Compound; System; Functional; Remark; log10 of the molecular desorption rate constant in s⁻¹ at 150 °C; log10 of the molecular desorption rate constant in s⁻¹ at 250 °C; log10 of the molecular desorption rate constant in s⁻¹ at 350 °C; log10 of the molecular desorption rate constant in s⁻¹ at 450 °C
amorphous WO3 with 4.1 OH per nm² (a model of tungsten's native oxide), carrying the product of O-H* + MoO2Cl2 → O-MoO2Cl* + HCl; H2 adsorbed, 1.46 nm² supercell; transition-state theory on HSE06-D3(BJ)//r2SCAN+rVV10; "not checked against measurements; one patch of a glass that a learned potential made; the precursor's own reaction is doubtful"; 12.3; 12.2; 12.1; 12.0